{"formula": "Y3Rh2PtZn3", "sg": "P-62m", "xc": "r²SCAN", "shear modulus μ [GPa]": 33.5, "modulus of elasticity [GPa]": 91.3, "Poisson coefficient": 0.36, "density [g/cm3]": 8.39, "bulk modulus [GPa]": 109, "universal elastic anisotropy (AU)": 0.57}
{"formula": "LiH2SeI", "sg": "Pmma, orthorhombic", "xc": "r2SCAN+rVV10 shifted to the HSE06 gap", "refractive index at 589 nm for light polarized along a": 1.87, "refractive index n along [010] at λ = 589 nm": 2.01, "refractive index for 589 nm light polarised parallel to the c-axis": 2.14}
{"formula": "YbCaK2Sb2", "sg": "P-4m2, tetragonal", "xc": "HSE", "theoretical bandgap [eV]": 1.82}
{"formula": "AlInLaCa", "sg": "F-43m, cubic", "xc": "r²SCAN", "ΔHf [eV/atom]": -0.45}